Relaxed structures from a DFT study of the ligand transfer F* + GaCl3 → Cl* + GaFCl2, which hands Cl to a top Li atom (originally bonded to 5 F) on LiF(100)

They can include metastable forms and reference structures, such as a clean host or a free molecule. Learned potentials proposed many of the starting structures, and made any amorphous part.

A slab (Cl3F75GaLi75), relaxed in r2SCAN+rVV10 with the first 60 atoms held:
154
Lattice="11.5842 0 0 -5.4514 10.2214 0 0 0 25" pbc="T T F"
F 0 0 6
F 2.726 0.682 6.001
F 5.452 1.363 6.001
F 8.177 2.044 6.001
F -0.681 2.726 6
F 2.045 3.407 6.001
F 4.77 4.088 6
F 7.496 4.77 6
F -1.363 5.451 6
F 1.363 6.133 6.001
F 4.089 6.814 6
F 6.814 7.496 6
F -2.044 8.177 6
F 0.682 8.859 6
F 3.407 9.54 6
Li 7.155 0.34 6.057
Li 9.881 1.022 6.057
Li 1.022 1.703 6.057
Li 3.748 2.385 6.057
Li 6.473 3.066 6.057
Li 9.199 3.748 6.058
Li 0.341 4.429 6.057
Li 3.066 5.111 6.057
Li 5.792 5.792 6.057
Li -3.066 6.473 6.057
Li -0.341 7.155 6.058
Li 2.385 7.836 6.057
Li 5.111 8.518 6.057
Li -3.748 9.199 6.057
Li -1.022 9.881 6.058
Li 0 0 7.998
F 7.155 0.341 8.009
Li 2.725 0.681 7.998
F 9.881 1.022 8.008
Li 5.451 1.363 7.999
F 1.023 1.704 8.008
Li 8.177 2.044 7.998
F 3.748 2.385 8.009
Li -0.682 2.725 7.998
F 6.474 3.067 8.008
Li 2.044 3.407 7.998
F 9.2 3.748 8.008
Li 4.77 4.088 7.998
F 0.341 4.429 8.008
Li 7.495 4.77 7.998
F 3.067 5.111 8.009
Li -1.363 5.451 7.998
F 5.793 5.792 8.008
Li 1.363 6.133 7.998
F -3.066 6.474 8.008
Li 4.088 6.814 7.998
F -0.34 7.155 8.008
Li 6.814 7.495 7.998
F 2.385 7.837 8.009
Li -2.045 8.177 7.998
F 5.111 8.518 8.008
Li 0.681 8.858 7.998
F -3.747 9.199 8.008
Li 3.407 9.54 7.998
F -1.022 9.881 8.008
Li 7.157 0.339 9.995
F 2.728 0.679 9.991
Li 9.882 1.019 9.996
F 5.457 1.371 9.995
Li 1.025 1.701 9.995
F 8.176 2.052 9.997
Li 3.746 2.385 9.997
F -0.686 2.728 9.996
Li 6.468 3.059 9.987
F 2.046 3.406 9.991
Li 9.209 3.743 9.988
F 4.779 4.092 9.999
Li 0.343 4.431 9.997
F 7.496 4.772 9.98
Li 3.064 5.109 9.997
F -1.371 5.449 9.998
Li 5.782 5.801 9.99
F 1.362 6.131 9.991
Li -3.062 6.485 9.991
F 4.094 6.811 9.998
Li -0.338 7.153 9.997
F 6.816 7.487 10.001
Li 2.382 7.838 9.994
F -2.049 8.171 9.997
Li 5.114 8.519 10
F 0.678 8.86 9.988
Li -3.751 9.199 10
F 3.408 9.541 9.992
Li -1.022 9.881 9.993
F -5.45 10.22 9.992
Li 7.493 4.78 11.869
F 7.153 0.346 11.973
Li 2.726 0.679 11.992
F 9.884 1.026 11.974
Li 5.447 1.355 11.985
F 1.026 1.701 11.973
Li 8.179 2.043 11.993
F 3.753 2.383 11.974
Li -0.67 2.718 11.988
F 6.494 3.098 12.009
Li 2.047 3.406 11.99
F 9.169 3.765 12.008
Li 4.771 4.092 12.004
F 0.339 4.423 11.974
F 3.067 5.111 11.975
Li -1.365 5.451 12.004
F 5.819 5.776 12.021
Li 1.36 6.134 11.991
F -3.083 6.445 12.021
Li 4.077 6.821 11.987
F -0.343 7.152 11.974
Li 6.815 7.49 12.021
F 2.377 7.842 11.965
Li -2.039 8.186 11.985
F 5.112 8.516 11.979
Li 0.68 8.859 11.989
F -3.748 9.194 11.979
Li 3.408 9.541 11.991
F -1.018 9.886 11.965
Li -5.449 10.216 11.994
Li 7.165 0.324 13.941
Li 9.883 1.008 13.943
Li 1.028 1.699 13.94
F 8.175 2.059 13.943
Li 3.732 2.383 13.939
Li 0.354 4.433 13.939
Li 3.05 5.106 13.949
F 4.044 6.837 13.944
Li -0.323 7.158 13.948
Li 2.376 7.84 13.932
F -2.015 8.215 13.942
Li -1.018 9.883 13.935
F 2.723 0.688 13.979
F 5.445 1.343 13.977
F -0.662 2.709 13.979
Li 6.422 2.957 13.965
F 2.047 3.41 13.978
Li 9.298 3.675 13.968
F 4.785 4.072 13.957
F -1.37 5.427 13.957
Li 5.649 5.862 14.02
F 1.353 6.13 13.977
Li -2.972 6.6 14.017
F 6.816 7.483 13.989
Li 5.106 8.532 13.953
F 0.691 8.857 13.975
Li -3.751 9.213 13.953
F 3.407 9.55 13.978
F 6.134 10.217 13.98
F 7.493 4.788 14.499
Ga 7.439 5.021 16.409
Cl 5.419 5.683 16.71
Cl -2.69 6.573 16.705
Cl 7.948 3.055 17.07

A slab (ClF74Li75), relaxed in r2SCAN+rVV10 with the first 60 atoms held:
150
Lattice="11.5842 0 0 -5.4514 10.2214 0 0 0 25" pbc="T T F"
F 0 0 6
F 2.726 0.682 6.001
F 5.452 1.363 6.001
F 8.177 2.044 6.001
F -0.681 2.726 6
F 2.045 3.407 6.001
F 4.77 4.088 6
F 7.496 4.77 6
F -1.363 5.451 6
F 1.363 6.133 6.001
F 4.089 6.814 6
F 6.814 7.496 6
F -2.044 8.177 6
F 0.682 8.859 6
F 3.407 9.54 6
Li 7.155 0.34 6.057
Li 9.881 1.022 6.057
Li 1.022 1.703 6.057
Li 3.748 2.385 6.057
Li 6.473 3.066 6.057
Li 9.199 3.748 6.058
Li 0.341 4.429 6.057
Li 3.066 5.111 6.057
Li 5.792 5.792 6.057
Li -3.066 6.473 6.057
Li -0.341 7.155 6.058
Li 2.385 7.836 6.057
Li 5.111 8.518 6.057
Li -3.748 9.199 6.057
Li -1.022 9.881 6.058
Li 0 0 7.998
F 7.155 0.341 8.009
Li 2.725 0.681 7.998
F 9.881 1.022 8.008
Li 5.451 1.363 7.999
F 1.023 1.704 8.008
Li 8.177 2.044 7.998
F 3.748 2.385 8.009
Li -0.682 2.725 7.998
F 6.474 3.067 8.008
Li 2.044 3.407 7.998
F 9.2 3.748 8.008
Li 4.77 4.088 7.998
F 0.341 4.429 8.008
Li 7.495 4.77 7.998
F 3.067 5.111 8.009
Li -1.363 5.451 7.998
F 5.793 5.792 8.008
Li 1.363 6.133 7.998
F -3.066 6.474 8.008
Li 4.088 6.814 7.998
F -0.34 7.155 8.008
Li 6.814 7.495 7.998
F 2.385 7.837 8.009
Li -2.045 8.177 7.998
F 5.111 8.518 8.008
Li 0.681 8.858 7.998
F -3.747 9.199 8.008
Li 3.407 9.54 7.998
F -1.022 9.881 8.008
F 5.445 1.346 9.947
F 0 0.003 10.005
Li 7.176 0.342 9.978
F 2.728 0.68 9.996
Li 9.873 1.031 10.006
Li 1.017 1.702 9.996
F 8.178 2.031 9.987
Li 3.735 2.405 9.979
F -0.68 2.722 10
Li 6.484 3.09 9.974
F 2.04 3.408 9.998
Li 9.188 3.743 10.004
F 4.758 4.081 9.981
Li 0.334 4.436 9.996
F 7.501 4.769 9.98
Li 3.082 5.114 10.01
F -1.359 5.455 9.997
Li 5.789 5.783 10.005
F 1.365 6.139 10.006
Li -3.076 6.462 9.997
F 4.083 6.818 10.001
Li -0.334 7.153 10.003
F 6.819 7.503 9.993
Li 2.392 7.83 10.006
F -2.035 8.186 10
Li 5.119 8.506 10
F 0.686 8.868 10.007
Li -3.754 9.194 10
F 3.406 9.54 10.006
Li -1.027 9.87 9.975
Li 5.466 1.41 11.791
F 6.452 3.025 11.9
F 5.789 5.782 11.949
F 7.128 0.363 12.028
Li 2.732 0.683 11.98
F 9.866 1.017 12.007
F 1.029 1.705 11.997
F 3.752 2.347 11.984
Li -0.704 2.728 11.99
Li 2.021 3.438 11.966
F 9.196 3.727 11.978
F 0.332 4.439 11.978
Li 7.439 4.747 12.018
F 3.066 5.101 12.008
Li -1.385 5.443 11.994
Li 1.375 6.14 12.009
F -3.058 6.483 11.963
Li 4.136 6.773 12.027
F -0.333 7.185 12.003
Li 6.803 7.443 12.016
F 2.384 7.857 12.013
Li -2.066 8.141 11.967
F 5.126 8.518 11.986
Li 0.689 8.877 12.001
F -3.724 9.216 12
Li 3.444 9.524 11.974
F -0.995 9.92 12.017
Li -5.443 10.218 11.994
Li 8.115 2.086 12.053
Li 4.841 4.08 12.058
Li 7.37 0.25 13.937
Li 0.958 1.728 13.946
Li 3.524 2.491 13.899
Li 9.185 3.757 13.942
Li 0.318 4.446 13.944
F 7.577 4.808 13.894
Li 5.137 8.514 13.948
Li -1.139 9.679 13.911
F 0.038 0.026 13.997
F 2.869 0.706 14.027
Li 9.902 1.035 13.964
F -0.719 2.72 13.988
F 1.963 3.425 13.985
F 4.732 3.875 13.953
Li 3.119 5.111 14.001
F -1.339 5.447 13.978
F 1.362 6.178 14.002
Li -3.077 6.453 13.967
F 4.103 6.801 14.003
Li -0.349 7.103 13.953
F 6.82 7.537 13.996
Li 2.438 7.795 13.965
F -2.061 8.13 13.989
F 0.648 9.029 14.045
Li -3.776 9.178 13.957
F 3.467 9.508 13.999
F 8.083 2.001 14.081
Li 5.823 5.945 14.433
Li 6.493 3.591 14.73
Cl 6.031 4.948 16.515
